With HSE, we obtain for KTlCr2O8 (space group P-3) a theoretical band gap of 3.45 eV.
With r²SCAN, we obtain for YCo6Sn6 (space group Immm) a magnetic moment of 0.00 μB/atom.
With r²SCAN, we obtain for CaMgAg4In2 (space group R-3m) a shear modulus of 16.3 GPa, a Young's modulus of 45.0 GPa, a Poisson ratio of 0.38, a density of 7.44 g/cm³, a hydrostatic bulk modulus of 60.0 GPa and a universal anisotropy index of 7.2.
With r²SCAN, we obtain for NiAs-type IrSn a unscreened plasma energy of free electrons of 6.45 eV, a least unscreened plasma energy over polarisations of 5.25 eV, a lowest plasmon of 16.29 eV, a plasmonic quality −ε1/ε2 at 633 nm of 0.51, a sunlight absorbed by an opaque piece of 39 % and a daylight through a 10 nm film of 31 %.
Calculations on Sr2Ca2Zn3 (space group R-3m) with r²SCAN yield a bulk modulus of 24 GPa.
With r²SCAN, we obtain for SrCaAu (space group Pnma) a field gradient Vzz (Sr) of 2.64 ×10²¹ V/m², a field gradient's asymmetry (Sr) of 0.16, a quadrupole coupling size (Sr) of 19.4 MHz, a highest NQR line (Sr) of 3.23 MHz, a field gradient Vzz (Ca) of 0.85 ×10²¹ V/m² and a field gradient's asymmetry (Ca) of 0.88.
With r2SCAN+rVV10, we obtain for PaOCl (space group C2/m) a hole mass (along a) of 7.7 m_e and a hole mass (along b) of 21 m_e.
Calculations on Cu$_{2}$MgI$_{4}$ (space group P$\bar{4}$2m) with r2SCAN+rVV10 yield an electron density of states mass of 0.24 m_e, an effective density of conduction states at 300 K of 3e+18 per cm³, a distance to the next conduction band of 0.72 eV, a hole mass of 1.5 m_e, a hole density of states mass of 3.0 m_e and an effective density of valence states at 300 K of 1.3e+20 per cm³.